First-principles data

Pt2TaGa in P63/mmc was studied in r²SCAN, where its plasma frequency equals 2.79 eV, its rms Fermi velocity equals 2.78 ×10⁵ m/s, its resistivity times mean free path equals 22.5 ×10⁻¹⁶ Ω m², its lowest plasma frequency equals 2.35 eV, its highest plasma frequency equals 2.99 eV and its resistivity times mean free path along best axis equals 22.1 ×10⁻¹⁶ Ω m².
Within r²SCAN+rVV10, Sc5Se8 in C2/m is found to have an electrons per atom (filled shells, Sc 3d) of 1.7, an electrons per atom (filled shells, Se 4p) of 4.7 and a band centre from the Fermi level (filled shells, Se 4p) of -1.90 eV.
orthorhombic CsSrPdF6 in Imma was studied in r²SCAN, where its electron mass (along b) equals 2.7 m_e, its electron mass (along c) equals 4.1 m_e and its electron mass (along a) equals 6.8 m_e.
Within r²SCAN, cubic Ti2C in Fd-3m is found to have a colour CIELAB (L*) of 76, a colour CIELAB (a*) of 1, a colour CIELAB (b*) of 19 and a colour CIELAB (C*) of 19.